HSE06 gives a single H atom trapped in an O vacancy in amorphous InGaZnO4, cooled at 3 K/ps (mean over 3 sites with 1 In + 1 Ga + 1 Zn around the site) (remark: a learned potential made the glass; not checked against measurements; in r2SCAN it would probably ionise first at some sites) a lowest activation energy for one-step transfer of H from metal to oxygen forming OH, charge +1 of 1.19 eV.